DFT results

* an extra Ga atom in amorphous TiSi, relaxed from the largest voids, mean over sites: r2SCAN meta-GGA (remark: a learned potential made the glass) Bader partial charge of gallium at the transition state of the lowest-activation-energy hop -0.43 e, Ga Bader volume in the transition state for the lowest-barrier migration hop 16.3 Å3, magnetic moment of Ga at the easiest hop's saddle 0 μ_B, NN distance of Ga (saddle point, lowest-barrier hop) 2.41 Å
* C_O defect near the interface between amorphous Al$_{2}$O$_{3}$ and the amorphous InGa$_{3}$Zn$_{2}$O$_{8}$ beneath it, z = 1.8 Å into amorphous InGa$_{3}$Zn$_{2}$O$_{8}$, with z = 0 at interface 1: TASK (remark: one site in one model; a metastable level in HSE06; the glass itself may hold the carrier; includes a wider rearrangement of the stack; an unsure charge correction; the same calculation in HSE06 missed its lab check) thermodynamic charge-state transition energy (+4/+2) measured from the valence band top of amorphous InGa$_{3}$Zn$_{2}$O$_{8}$ 2.04 eV
* wurtzite AlN with Li on 8.33% of the cation sites and Hf on 16.7% of the cation sites, stress-free, one quasi-random Al36Hf8Li4N48 cell, uniform polarization reversal through the layered hexagonal structure: r2SCAN+rVV10 V/N$_{cation}$ at the transition state 21.21 Å3, c/a ratio at the transition state 1.289, calculated band gap E$_{g}$ (at the transition state) 1.93 eV
* Langmuir–Hinshelwood reaction of Mo(acac)* with H* to Mo* + Hacac* on the Mo(111) facet, Hacac: acetylacetone (enol), acac: acetylacetonate: rev-vdW-DF2 (remark: the saddle is only one stage's, and another may be higher; DFT didn't follow the whole path) transition-state Mo–C bond length for the bond being broken 2.30 Å, r(O···H) of the newly forming bond in the transition structure 1.35 Å, transition-state imaginary-mode wavenumber with immobile slab atoms, sign dropped 1352 cm-1, q$_{Bader}$(ads) at the TS -1.25 e, E$_{ZPE}$(TS) − E$_{ZPE}$(IS) -0.08 eV
* Rh(acac)(CO)$_{2}$ adsorbed on the (211) surface of Rh precovered by B at 11.2 per nm², 1.78 nm² cell, acac: acetylacetonate: rev-vdW-DF2 (remark: the surface itself rearranges) Bader net charge Q$_{ads}$ -0.36 e, work-function difference between the surface with and without the adsorbate -0.25 eV, highest-frequency harmonic mode of the adsorbate 3046 cm-1
* amorphous InGaZnO4 (cooled at 270 K/ps), mean spectrum of 8 random O atoms, defect-free, quenched sample 6, 1 eV broadening, energy scale calibrated to ZnO's measured peak: LAK with a full core hole on r2SCAN geometries (remark: not checked against measurements; a learned potential made the glass) O K-edge XANES peak cross-section (only peak) 1.01 Mb
* Sn substituting for Ti at the (113) twin boundary in C54 TiSi2, 1.4 solute atoms per nm², with a the shortest axis and c the longest: r2SCAN meta-GGA (remark: not checked against measurements) segregation energy at the most favourable site relative to the corresponding bulk TiSi$_{2}$ site, negative if bound -2.07 eV
* beta-trisilicon tetranitride, Ag interstitial, charge -2, spin 1/2, about Cs symmetry, nucleus: Ag with 6 N at 2.55 to 2.89 Å and 5 Si at 2.63 to 2.92 Å, part of the defect, 2.7 Å from the atom with the most spin: r2SCAN on HSE06 geometries (remark: this charge is never the stable one) net spin within the atom's Voronoi cell 0.135 electrons